Simulation summary

| Formula | Symmetry | Method | Remark | Result |
|---|---|---|---|---|
| IrMoSr | P4/nmm | PET-OMAD-S (machine-learned potential) | - | Hill shear modulus 32.69 GPa; Young's modulus (Voigt–Reuss–Hill average) 85.79 GPa; single-crystal elastic constant C11 177.9 GPa; single-crystal elastic constant C12 82.89 GPa; single-crystal elastic constant C13 49.99 GPa; single-crystal elastic constant C33 67.63 GPa |
| LaIrGa3 | I4mm | MACE-MPA-0 (machine-learned potential) | - | Hill shear modulus 26.44 GPa; Young's modulus (Voigt–Reuss–Hill average) 70.95 GPa; single-crystal elastic constant C11 101.7 GPa; single-crystal elastic constant C12 39.66 GPa; single-crystal elastic constant C13 75.61 GPa; single-crystal elastic constant C33 130.5 GPa |
| YCaB2O6 | R-3 | HSE06 | - | Hill shear modulus 40.55 GPa; Young's modulus (Voigt–Reuss–Hill average) 107.0 GPa; single-crystal elastic constant C11 183.6 GPa; single-crystal elastic constant C12 80.79 GPa; single-crystal elastic constant C13 70.03 GPa; single-crystal elastic constant C33 111.6 GPa |
| Li3ScPd4 | Im-3m | PET-OMAD-S (machine-learned potential) | - | Hill shear modulus 33.05 GPa; Young's modulus (Voigt–Reuss–Hill average) 88.36 GPa; maximum zone-centre vibrational frequency of the computational cell 425.6 cm^-1; mixing enthalpy with respect to Pm-3m ScPd and Pm-3m LiPd -58.99 meV/atom; Poisson's ratio νH in the Hill approximation 0.337; aggregate compressional wave velocity VP 4.292 km s⁻¹ |
| CuGa2S3Br | Cm | PET-MAD-S 1.6 (machine-learned potential) | - | Hill shear modulus 25.21 GPa; Young's modulus (Voigt–Reuss–Hill average) 63.92 GPa; Poisson's ratio νH in the Hill approximation 0.268; aggregate compressional wave velocity VP 4.372 km s⁻¹; polycrystalline shear wave velocity 2.462 km s⁻¹; elastic Debye temperature θD 292.7 K |
| CaNaP | P4/nmm | PET-MAD-S 1.6 (machine-learned potential) | - | Hill shear modulus 29.24 GPa; Young's modulus (Voigt–Reuss–Hill average) 71.33 GPa; single-crystal elastic constant C11 84.35 GPa; single-crystal elastic constant C12 15.93 GPa; single-crystal elastic constant C13 24.55 GPa; single-crystal elastic constant C33 83.05 GPa |
| Pt3MgO8 | R-3m | rVV10 | - | Hill shear modulus 35.33 GPa; Young's modulus (Voigt–Reuss–Hill average) 91.69 GPa; single-crystal elastic constant C11 262.7 GPa; single-crystal elastic constant C12 78.22 GPa; single-crystal elastic constant C13 32.84 GPa; single-crystal elastic constant C33 58.08 GPa |
| AlB2AsPSb | Cm | PBEsol | - | Hill shear modulus 70.37 GPa; Young's modulus (Voigt–Reuss–Hill average) 171.3 GPa; maximum zone-centre vibrational frequency of the computational cell 687.9 cm^-1; mixing enthalpy with respect to P3m1 AlB2P2Sb and P3m1 AlB2As2Sb 0.543 meV/atom; Poisson's ratio νH in the Hill approximation 0.217; empirically estimated Vickers hardness 10.62 GPa |
| VAu5 | P4/mmm | MACE-MPA-0 (machine-learned potential) | not the ground state | Hill shear modulus 27.80 GPa; Young's modulus (Voigt–Reuss–Hill average) 77.94 GPa; single-crystal elastic constant C11 181.1 GPa; single-crystal elastic constant C12 96.96 GPa; single-crystal elastic constant C13 117.3 GPa; single-crystal elastic constant C33 162.2 GPa |
| Ga2AlZr6C3 | C2/m | PET-OMAD-S (machine-learned potential) | - | Hill shear modulus 75.24 GPa; Young's modulus (Voigt–Reuss–Hill average) 186.1 GPa; maximum zone-centre vibrational frequency of the computational cell 600.3 cm^-1; mixing enthalpy with respect to R-3m Zr2GaC and R-3m Zr2AlC 4.649 meV/atom; Poisson's ratio νH in the Hill approximation 0.236; aggregate compressional wave velocity VP 5.906 km s⁻¹ |
| In3Ga3As2Sb4 | P3m1 | SevenNet-l3i5 (machine-learned potential) | - | Hill shear modulus 16.37 GPa; Young's modulus (Voigt–Reuss–Hill average) 42.73 GPa; single-crystal elastic constant C11 59.41 GPa; single-crystal elastic constant C12 25.67 GPa; single-crystal elastic constant C13 23.13 GPa; single-crystal elastic constant C33 67.05 GPa |
| Tl2Li2SSe3 | C2 | MACE-MPA-0+D3(BJ) (machine-learned potential) | - | Hill shear modulus 13.34 GPa; Young's modulus (Voigt–Reuss–Hill average) 35.38 GPa; maximum zone-centre vibrational frequency of the computational cell 413.8 cm^-1; Poisson's ratio νH in the Hill approximation 0.326; aggregate compressional wave velocity VP 3.035 km s⁻¹; polycrystalline shear wave velocity 1.541 km s⁻¹ |